Formula & Space group & System & Functional & Remark & Result \\
\hline
Hf(OtBu)4 adsorbed on amorphous Al2O3 with 7.2 OH per nm² & - & 0.45 intact molecules per nm² & r2SCAN+rVV10 & partly dissociated, with a bond stretched by over 18%; one small patch, and a learned potential made the glass; the surface is metastable, as it has a lower form; a bond of the surface opens & substrate deformation energy E_def,sub 1.58 eV; adsorbate deformation energy 2.48 eV; interaction energy between the deformed adsorbate and the deformed surface -6.19 eV; non-local dispersion part of the adsorption energy -1.16 eV \\
polar orthorhombic (Pca21) HfO2 with Sm on 12.5% of the cation sites and compensating vacancies on 3.12% of the O sites & - & stress-free, one quasi-random Hf28Sm4O62 cell & r2SCAN+rVV10 & - & average Z*_Born(Sm) 4.06 e; average Z*_Born(Hf) 5.14 e; average Z*_Born(O) -2.58 e \\
dissociative (e,2e) reaction of gas-phase OsO2Cl leading to neutral OsO2 and the Cl⁺ ion & - & - & B2GP-PLYP-D3(BJ)//ωB97X-D3(BJ) & not checked against measurements & thermodynamic threshold energy at 0 K 17.08 eV \\
a-Nb2O5 & - & reaction Nb-O + H2O → Nb-OH + H-O of one molecule with one Nb-O bond, single typical site: bond length 1.91 Å, Nb under attack with 5 O neighbors, departing O with 2 Nb neighbors and a bond angle of 151° & r2SCAN on r2SCAN+rVV10 geometries & the same calculation in r2SCAN+rVV10 missed its lab check on reaction energies; a learned potential made the glass; other bonds change too; the search is unsure in glasses with a metal; the attacked bond doesn't fully break & ΔEr with respect to the isolated gas molecule and the empty glass host (exothermic if < 0) -0.32 eV \\
gas-phase reaction SiMe3(iBu) → SiHMe3 + Me2C=CH2 & - & - & PBE0-D3(BJ) & not checked against measurements & reaction enthalpy ΔHr at T = 298 K 114.1 kJ mol⁻¹; ΔS(298 K, 1 bar) for the reaction 162 J/(mol K) \\
amorphous Ga2O3 & - & O atom (neighbours Ga at 1.83 Å (which has 4 O), Ga at 1.87 Å (4 O), Ga at 1.90 Å (4 O); 2.7 Å from the defect) at interstitial H (charge 0; as a hydroxyl; nearest metals Ga at 2.1 Å, Ga at 2.5 Å, Ga at 2.6 Å, Ga at 3.0 Å and Ga at 3.0 Å) & LAK on r2SCAN geometries & not checked against measurements; a learned potential made the glass; it may ionize in a larger cell; this form is never the stable one in HSE06 & ¹⁷O isotropic hyperfine coupling constant -108 MHz; smallest-magnitude principal value of the ¹⁷O hyperfine tensor -98.0 MHz; oxygen-17 principal hyperfine parameter A of intermediate magnitude -99.0 MHz; ¹⁷O hyperfine coupling Azz (largest-magnitude principal value) -127 MHz \\
non-crystalline In–Ga–Zn oxide with [In]:[Ga]:[Zn] = 4:2:3 & - & In atom (neighbours O at 2.04, 2.04, 2.06 and 2.07 Å; nearest metal Ga at 3.26 Å; 4.85 Å from the defect) at an O vacancy (charge +1; the missing O was bonded to 1 In, 1 Ga and 1 Zn; nearest metals Ga at 1.9 Å, Zn at 2.4 Å, In at 2.5 Å, Zn at 2.9 Å and In at 3.5 Å) & DFT-r2SCAN & a learned potential made the glass; it may ionize in a larger cell; this form is never the stable one in HSE06 & s contribution to the local spin moment in the PAW sphere 0.006 electrons; np↑ − np↓ within the atomic PAW sphere 0.001 electrons; net spin of d character in the atom's projector augmented-wave sphere 0.001 electrons \\
β-Si3N4(0001) (NH2: 6.0 nm⁻², NH: 6.0 nm⁻²) & - & etch step (*N)2(*NH)SiH + H2O(g) → (*N)2(*NH)Si(OH) + H2(g) (H2O replacing H), A_cell = 1.50 nm² & r2SCAN+rVV10 & not checked against measurements & adsorption energy E_ads before reaction (negative = exothermic) -0.62 eV; net energy change from isolated reactants to isolated products -1.36 eV; reaction energy from separated reactants to adsorbed products -1.42 eV; desorption energy of the gas-phase product 0.06 eV \\
Cu2O(100) at a bridging OH coverage of 5.6 nm⁻² (a proxy for the native oxide on Cu) versus amorphous SiO2 at a surface OH coverage of 4.1 nm⁻² & - & initial uptake of MoO2Br2 with no inhibitor, under 10 Pa of precursor & transition-state theory on HSE06-D3(BJ)//r2SCAN+rVV10 (no better than guessing on published processes) & r2SCAN+rVV10 missed its lab check on sticking probabilities; first steps on ideal surfaces, not a film's selectivity; one patch of a glass that a learned potential made; the limits are for a further step that takes 1 s or no time; the slab has a lower form; this approach missed its lab check on selectivity & lower-bound log₁₀ uptake-rate ratio, oxidised Cu/SiO2, at 250 °C 2.6; lower-bound log₁₀ uptake-rate ratio, oxidised Cu/SiO2, at 400 °C 2.9; lower-bound log₁₀ uptake-rate ratio, oxidised Cu/SiO2, at 550 °C 2.6; upper limit of log10 of the uptake rate on oxidized Cu over that on SiO2 at 250 °C 4.6; upper limit of log10 of the uptake rate on oxidized Cu over that on SiO2 at 400 °C 4.4; upper limit of log10 of the uptake rate on oxidized Cu over that on SiO2 at 550 °C 3.9 \\
diamond cubic Si & Fd-3m & Al on Si's site next to Pt on Si's site, charge 0, spin 1/2, about C1 symmetry, nucleus: Si with 4 Si at 2.35 to 2.36 Å, 3.77 Å from the atom with the most spin & DD-PBE0 on HSE06 geometries & the isotropic part lacks core polarization & ²⁹Si isotropic hf coupling (Axx + Ayy + Azz)/3 -18.6 MHz; ²⁹Si anisotropic hyperfine parameter b (with A∥ = a + 2b) -4.16 MHz \\
LN & No. 161 & structure type LiNbO3, tensile axis ∥ [2-1-10], other σij = 0 & DFT-r2SCAN & - & lateral strain normal to both the tensile axis and [01-10] at 8.7% elongation -1.2 %; lateral strain normal to both the tensile axis and [01-10] at 10% elongation -1.1 %; lateral strain normal to both the tensile axis and [01-10] at 12.5% elongation -1.0 % \\
Cl segregant at the N-terminated Cu(111)/WC-type TaN(0001) coincidence interface & - & solute at an Cu site, 1.4 Å from the interface plane, 0.66 nm² of interface per solute atom, matching 4:3 surface unit cells, rotated 30°, TaN at -0.6% and -0.6% strain & DFT-r2SCAN & not checked against measurements; an idealized interface, with no sites tried inside the TaN & ΔE_seg (bulk Cu substitutional reference, negative = exothermic segregation) -0.24 eV \\